Simulation summary

Crystal  System  Theory  Result
third transition state in the aqueous oxidation of the Si-Si bond of Si(OH)3-SiH2CH3 (a cluster model of carbon-doped silicon) by peracetic acid  3 further explicit waters, etchant at 1 mol/L, multistep oxidation; at this point: Si-O forms, Si-Si breaks, O-O breaks and H transfer  B3LYP-D4/C-PCM  d(Si–Si) for the bond to the leaving group 2.419 Å; imaginary frequency magnitude 440 cm^-1
intermediate in the aqueous cleavage of the Si-Si bond of SiHF-Si on an edge of a ten-atom cage cut from silicon and capped with H, as on a (100) face (a cluster model of silicon) by acid hydrolysis with H3O⁺  3 further explicit waters, etchant at 1 mol/L, associative path; at this point: adduct  B3LYP-D4/C-PCM  d(Si–Si) for the bond to the leaving group 2.476 Å; Si-O bond length (entering group) 1.745 Å; angle between the newly formed bond and the leaving-group bond 92 deg
the first intermediate in the aqueous cleavage of the Si-Si bond of Si(SiH3)(OH)2-SiH3 (a cluster model of silicon) by HF2⁻  4 further explicit waters, etchant at 1 mol/L, associative path; at this point: adduct  B3LYP-D4/C-PCM  d(Si–Si) for the bond to the leaving group 2.357 Å; Si-F bond length (entering group) 1.756 Å; angle between the newly formed bond and the leaving-group bond 90 deg
first intermediate in the aqueous oxidation of the Si-Si bond of SiHF2-SiH3 (a cluster model of silicon) by H2O2 with F⁻  3 further explicit waters, etchant at 1 mol/L, its parts already together, multistep oxidation; at this point: adduct  B3LYP-D4/C-PCM  d(Si–Si) for the bond to the leaving group 2.353 Å; Si-O bond length (entering group) 2.003 Å; angle between the newly formed bond and the leaving-group bond 86 deg
first reaction intermediate for NH2O⁻(aq) cleaving the Si-Si bond of SiH(SiH3)F-SiH3 (a silicon cluster model)  3 further explicit waters, etchant at 1 mol/L, associative path; at this point: adduct  B3LYP-D4/C-PCM  d(Si–Si) for the bond to the leaving group 2.359 Å; Si-O bond length (entering group) 1.858 Å; angle between the newly formed bond and the leaving-group bond 89 deg
third transition state in the aqueous cleavage of the Si-Si bond of Si(OH)F-Si on an edge of a ten-atom cage cut from silicon and capped with H, as on a (100) face (a cluster model of silicon) by HF2⁻ with NH4⁺  3 further explicit waters, etchant at 1 mol/L, its parts already together, associative path; at this point: 2 H transfers  B3LYP-D4/C-PCM  d(Si–Si) for the bond to the leaving group 4.149 Å; imaginary frequency magnitude 420 cm^-1
pre-reaction complex of the gas-phase oxidative addition IrCl3 + Si2H6 → Ir(SiH3)2Cl3  triplet multiplicity  ωB97X-D3(BJ)  internuclear distance R(Si-Si) of the bond that undergoes scission 2.45 Å; Mayer index for the Si–Si bond that undergoes scission 0.72; Ir–Si bond length (shorter bond formed by the reaction) 2.31 Å; bond order from Mayer analysis of the shorter Ir–Si bond formed on going from reactants to products 0.68; bond distance d_Ir–Si of the longer bond created by the reaction 2.62 Å; iridium–silicon Mayer bond order for the longer bond formed during the reaction 0.41
first transition state in the aqueous cleavage of the Si-Si bond of SiH(SiH3)2-SiH3 (a cluster model of silicon) by HF  1 further explicit water, etchant at 1 mol/L, associative path; at this point: Si-F forms and H transfer  B3LYP-D4/C-PCM  d(Si–Si) for the bond to the leaving group 2.354 Å; imaginary frequency magnitude 203 cm^-1; incipient Si–F bond length 1.854 Å; ∠(incoming group···central atom–leaving group) 88 deg
intermediate of Si-Si bond oxidation by H2O2 in Si(OH)3-Si(SiH3)3 (Si cluster model) in aqueous solution  3 further explicit waters, etchant at 1 mol/L, multistep oxidation; at this point: adduct  B3LYP-D4/C-PCM  d(Si–Si) for the bond to the leaving group 2.355 Å
intermediate of Si-Si bond oxidation by H2O2 in Si(SiH3)2(OH)-SiH3 (Si cluster model) in aqueous solution  4 further explicit waters, etchant at 1 mol/L, multistep oxidation; at this point: adduct  B3LYP-D4/C-PCM  d(Si–Si) for the bond to the leaving group 2.376 Å
the second intermediate in the aqueous cleavage of the Si-Si bond of Si(OH)F-Si on an edge of a ten-atom cage cut from silicon and capped with H, as on a (100) face (a cluster model of silicon) by water (helped by H3PO4)  3 further explicit waters, etchant at 1 mol/L, associative path; at this point: with the bond broken and a new group on the center  B3LYP-D4/C-PCM  d(Si–Si) for the bond to the leaving group 4.316 Å
initial transition state for cleaving the Si-Si bond of SiH(SiH3)2-SiH3 (cluster model of Si) with aqueous F⁻  4 further explicit waters, etchant at 1 mol/L, associative path; at this point: Si-F forms  B3LYP-D4/C-PCM  d(Si–Si) for the bond to the leaving group 2.430 Å; imaginary frequency magnitude 67 cm^-1; incipient Si–F bond length 2.098 Å; ∠(incoming group···central atom–leaving group) 177 deg
solvated second intermediate (INT2) in NH2O⁻ cleavage of the Si-Si bond of cluster SiH(OH)2-SiH3 (Si model) in aqueous solution  3 further explicit waters, etchant at 1 mol/L, associative path; at this point: with the bond broken and a new group on the center  B3LYP-D4/C-PCM  d(Si–Si) for the bond to the leaving group 5.255 Å
second intermediate in the aqueous cleavage of the Si-Si bond of SiH2(OH)-SiH3 (a cluster model of silicon) by HF2⁻ with NH4⁺  3 further explicit waters, etchant at 1 mol/L, its parts already together, associative path; at this point: adduct  B3LYP-D4/C-PCM  d(Si–Si) for the bond to the leaving group 2.403 Å
the second transition state in the aqueous cleavage of the Si-Si bond of Si(OH)3-Si(SiH3)(GeH3)2 (a cluster model of SiGe) by water  3 further explicit waters, in pure water, associative path; at this point: Si-Si breaks and H transfer  B3LYP-D4/C-PCM  d(Si–Si) for the bond to the leaving group 2.870 Å; imaginary frequency magnitude 50 cm^-1
intermediate in the aqueous oxidation of the Si-Si bond of Si(SiH3)3-SiH3 (a cluster model of silicon) by H2O2 with F⁻  3 further explicit waters, etchant at 1 mol/L, its parts already together, multistep oxidation; at this point: with the bond broken and nothing in its place  B3LYP-D4/C-PCM  d(Si–Si) for the bond to the leaving group 3.187 Å
first intermediate in the aqueous cleavage of the Si-Si bond of SiF3-SiH(SiH3)2 (a cluster model of silicon) by HF  3 further explicit waters, etchant at 1 mol/L, associative path; at this point: adduct  B3LYP-D4/C-PCM  d(Si–Si) for the bond to the leaving group 2.341 Å
second intermediate in the aqueous cleavage of the Si-Si bond of SiH(OH)-SiH2 in the ring SiH(OH)(SiH2)5 (a cluster model of amorphous silicon) by F⁻  3 further explicit waters, etchant at 1 mol/L, associative path; at this point: with the bond broken and a new group on the center  B3LYP-D4/C-PCM  d(Si–Si) for the bond to the leaving group 4.123 Å; Si-F bond length (entering group) 1.637 Å; angle between the newly formed bond and the leaving-group bond 103 deg
third intermediate in the aqueous cleavage of the Si-Si bond of SiF3-SiH2SiH3 (a cluster model of silicon) by OH⁻  3 further explicit waters, etchant at 1 mol/L, associative path; at this point: with the bond broken and a new group on the center  B3LYP-D4/C-PCM  d(Si–Si) for the bond to the leaving group 4.567 Å; Si-O bond length (entering group) 1.576 Å; angle between the newly formed bond and the leaving-group bond 67 deg
fourth transition state in the aqueous cleavage of the Si-Si bond of SiF2-Si on an edge of a ten-atom cage cut from silicon and capped with H, as on a (100) face (a cluster model of silicon) by F⁻ with NH4⁺  3 further explicit waters, etchant at 1 mol/L, its parts already together, associative path; at this point: H transfer  B3LYP-D4/C-PCM  d(Si–Si) for the bond to the leaving group 4.345 Å; imaginary frequency magnitude 792 cm^-1
first transition state in the aqueous cleavage of the Si-Si bond of SiH(OH)-SiH2 in the ring SiH(OH)(SiH2)5 (a cluster model of amorphous silicon) by water  3 further explicit waters, in pure water, direct path with no adduct; at this point: Si-O forms, Si-Si breaks and H transfer  B3LYP-D4/C-PCM  d(Si–Si) for the bond to the leaving group 3.590 Å; imaginary frequency magnitude 39 cm^-1; incipient Si–O bond length 1.687 Å; ∠(incoming group···central atom–leaving group) 171 deg